Simulation summary

With r2SCAN, we obtain for Ta7Ir6 (R-3m) a unit-cell edge length a of 5.254 Å and a c of 26.76 Å.
With r2SCAN, we obtain for Te substituting for Sb (site 2 of 8) in Ga5Al3Sb8 (Cm) (1 in 24) a unit-cell edge length a of 7.581 Å, a cell length b of 4.371 Å, a c of 28.45 Å, a mean distance between the dopant and its 4 nearest neighbours of 2.764 Å and a relative change in mean atomic volume of 1.013 %.
With HSE06, we obtain for substitutional O on the F site (O_F) (3-fold site) in rubidium lutetium fluoride Rb3LuF6 (C2/m, #12) (1 of 18 replaced) a unit-cell edge length a of 11.43 Å, a cell length b of 6.650 Å, a c of 6.712 Å, a mean nearest-neighbor distance dNN of the dopant site of 2.255 Å and a relative change in mean atomic volume of 0.440 %.
With r2SCAN, we obtain for substitutional Ga on the B site (Ga_B) in lanthanum osmium boride LaOs2B2 (Fddd, #70) (1 of 12 replaced) a unit-cell edge length a of 6.618 Å, a cell length b of 9.265 Å, a c of 10.33 Å, a mean distance between the dopant and its 4 nearest neighbours of 2.390 Å and a relative change in mean atomic volume of 2.929 %.